DFT results

We ran PET-OMat-S (machine-learned potential) on the Pb₂CGe (112̄0) surface (R3m, rhombohedral) (8.2 Å thick film) and found that its surface formation energy is 0.7 J/m^2. When the ordered Cd₀.₅Zn₀.₅Se (112̄0) surface (R3m, rhombohedral) (6.3 Å thick film) is calculated with PBE, the surface formation energy is 0.3 J/m^2. We ran PET-OMAD-S (machine-learned potential) on the plumbous bromide (100) surface (P4₂/mnm, tetragonal) (7.0 Å thick film) and found that its surface formation energy is 0.1 J/m^2. We ran LDA on the TiTaNb₂C₄ (110) surface (P4mm, tetragonal) (11.1 Å thick film) (remark: doubtful: it includes the strain energy of another functional's geometry) and found that its surface formation energy is 2.0 J/m^2. When the LiBaBi (101̄0) surface (P6̄2m, hexagonal) (7.3 Å thick film) is calculated with PET-OMat-S+D3(BJ) (machine-learned potential), the surface formation energy is 0.7 J/m^2. We ran LDA on the (0001) surface of Mn3Sn (P63/mmc) (6.5 Å film) (remark: doubtful: it includes the strain energy of another functional's geometry) and found that its surface formation energy is 2.7 J/m^2. When the (001) surface of wilkmanite (Ni3Se4) (C2/m) (10.5 Å film) is calculated with PBEsol, the surface formation energy is 1.0 J/m^2. When the GaAl₂P₃ (010) surface (Cc, monoclinic) (17.5 Å thick film) is calculated with SevenNet-l3i5+D3(BJ) (machine-learned potential), the surface formation energy is 1.1 J/m^2. When Fe (bcc, Im-3m) is measured, the mean surface energy is 2.1 J/m². We ran AM05 on the α-elemental iron (111) surface (5.6 Å thick film) (remark: doubtful: it includes the strain energy of another functional's geometry) and found that its surface formation energy is 3.5 J/m^2. We ran PBEsol on the monoclinic yttrium orthoniobate (010) surface (5.5 Å thick film) and found that its surface formation energy is 1.3 J/m^2. When the (110) surface of VCo2Al (Fm-3m) (6.0 Å film) is calculated with WC (remark: doubtful: it includes the strain energy of another functional's geometry), the surface formation energy is 2.5 J/m^2. We ran PBEsol on the (110) surface of NaSi2N3 (Cmc21) (9.5 Å film) and found that its surface formation energy is 1.5 J/m^2. When the SrLa (112̄0) surface (P6̄m2, hexagonal) (9.6 Å thick film) is calculated with PBE (remark: doubtful: it includes the strain energy of another functional's geometry), the surface formation energy is 0.5 J/m^2. We ran r²SCAN on the Pt₂AgZn (110) surface (P4/mmm, tetragonal) (8.1 Å thick film) (remark: doubtful: it includes the strain energy of another functional's geometry) and found that its surface formation energy is 1.6 J/m^2. When the Pd₃In (111) surface (Pm3̄m, cubic) (4.5 Å thick film) is calculated with r²SCAN (remark: doubtful: it includes the strain energy of another functional's geometry), the surface formation energy is 1.3 J/m^2. When the GaAl₂As₃ (100) surface (I4̄m2, tetragonal) (10.0 Å thick film) is calculated with PET-OMat-S (machine-learned potential), the surface formation energy is 0.7 J/m^2. We ran PET-OMat-S (machine-learned potential) on the Li₂PdH₄ (101) surface (I4/mmm, tetragonal) (11.0 Å thick film) and found that its surface formation energy is 0.2 J/m^2. We ran PET-OMAD-S (machine-learned potential) on the CuBiOTe (100) surface (P4/nmm, tetragonal) (4.1 Å thick film) and found that its surface formation energy is 0.4 J/m^2. We ran CHGNet 0.3.0 (machine-learned potential) on the ordered Hf₀.₅Ti₀.₅O₂ (010) surface (Pc, monoclinic) (15.0 Å thick film) and found that its surface formation energy is 1.1 J/m^2. When the ordered Mg₀.₅Zn₀.₅O (112̄0) surface (P3m1, trigonal) (9.9 Å thick film) is calculated with PBE, the surface formation energy is 1.1 J/m^2. When the Sn₂Si₃C₄Ge (112̄0) surface (P3m1, trigonal) (5.2 Å thick film) is calculated with PBE, the surface formation energy is 1.1 J/m^2. When the antifluorite dilithium selenide (110) surface (12.8 Å thick film) is calculated with MS2 (remark: doubtful: it includes the strain energy of another functional's geometry), the surface formation energy is 0.5 J/m^2. When the AlB2-type yttrium diboride (112̄0) surface (11.5 Å thick film) is calculated with optB88-vdW (remark: doubtful: it includes the strain energy of another functional's geometry), the surface formation energy is 2.1 J/m^2. We ran WC on the (11-20) surface of In5PAs4 (R3m) (8.6 Å film) (remark: doubtful: it includes the strain energy of another functional's geometry) and found that its surface formation energy is 0.6 J/m^2. When the Mg₂ZnO₃ (101̄0) surface (P3̄m1, trigonal) (7.8 Å thick film) is calculated with PBE (remark: doubtful: it includes the strain energy of another functional's geometry), the surface formation energy is 2.8 J/m^2. We ran r²SCAN on the (010) surface of YInB2N4 (Cm) (7.2 Å film) and found that its surface formation energy is 0.1 J/m^2. In the lab, MgO (Fm-3m) shows a surface energy of 1.2 J/m² ((001) face, extrapolated to 0 K, cleavage or contact angle). When the magnesium monoxide (001) surface (Pm3̄n, cubic) (6.6 Å thick film) is calculated with r²SCAN (remark: doubtful: it includes the strain energy of another functional's geometry), the surface formation energy is 2.4 J/m^2. We ran PW91 on the LiNiCdIn (110) surface (F4̄3m, cubic) (9.0 Å thick film) (remark: doubtful: it includes the strain energy of another functional's geometry) and found that its surface formation energy is 1.0 J/m^2. We ran vdW-DF-cx on the lanthanum orthotantalate (010) surface (P2/c, monoclinic) (17.0 Å thick film) (remark: doubtful: it includes the strain energy of another functional's geometry) and found that its surface formation energy is 0.8 J/m^2. When the ordered W₀.₅Mo₀.₅ (100) surface (C2/m, monoclinic) (8.9 Å thick film) is calculated with vdW-DF-cx (remark: doubtful: it includes the strain energy of another functional's geometry), the surface formation energy is 3.6 J/m^2. We ran PBEsol on the (100) surface of Pt2SnSi (Pmn21) (5.4 Å film) and found that its surface formation energy is 1.4 J/m^2. When the WGeSi (100) surface (I4mm, tetragonal) (6.5 Å thick film) is calculated with r²SCAN+SOC (remark: doubtful: it includes the strain energy of another functional's geometry), the surface formation energy is 2.5 J/m^2.